{"compound": "ScZn2SbO6", "space_group": "R3", "system": "Sb-site Bi, substituted fraction x = 1/4", "method": "HSE06", "calculated widest gap in the density of states around EF [eV]": 3.715, "calculated energy gap between occupied and unoccupied states [eV]": 3.715}
{"compound": "AgSeF5", "space_group": "Cc", "method": "HSE06", "calculated widest gap in the density of states around EF [eV]": 4.975, "calculated energy gap between occupied and unoccupied states [eV]": 4.975}
{"compound": "silver metavanadate (AgVO3)", "space_group": "P1", "system": "vanadium-site Ta (site 3 of 4), substituted fraction x = 1/8", "method": "SCAN0", "calculated widest gap in the density of states around EF [eV]": 3.610, "calculated energy gap between occupied and unoccupied states [eV]": 3.610}
{"compound": "Rb2K2RhO4", "space_group": "C2/m", "system": "Rh-site Fe, substituted fraction x = 1/4", "method": "HSE06", "calculated widest gap in the density of states around EF [eV]": 2.399, "calculated energy gap between occupied and unoccupied states [eV]": 2.399, "M_tot per cell [μB]": 13, "max. atomic spin moment ms [μB]": 3.125}
{"compound": "beta-aluminum titanate", "space_group": "Cmcm", "system": "Ti-site Fe, substituted fraction x = 1/6", "method": "DD-r²SCANH", "calculated widest gap in the density of states around EF [eV]": 3.213, "calculated energy gap between occupied and unoccupied states [eV]": 3.213, "M_tot per cell [μB]": 4, "max. atomic spin moment ms [μB]": 3.509}
{"compound": "4H-silicon carbide", "space_group": "P6_3mc", "system": "Si-site Ni (site 1 of 2), 6.25% Ni substitution", "method": "r²SCAN50", "remark": "doubtful", "calculated widest gap in the density of states around EF [eV]": 0.633, "expt.": "undoped SiC (4H, P63mc): band gap = 3.27 eV"}
{"compound": "ordered Ga0.75Al0.25P", "space_group": "C222_1", "method": "SOGGA11-X", "calculated widest gap in the density of states around EF [eV]": 4.051, "calculated energy gap between occupied and unoccupied states [eV]": 4.051}
{"compound": "Cd2HgSe3", "space_group": "Imm2", "system": "Hg-site Li, substituted fraction x = 1/5", "method": "SCAN", "calculated widest gap in the density of states around EF [eV]": 0.626, "calculated energy gap between occupied and unoccupied states [eV]": 0.000}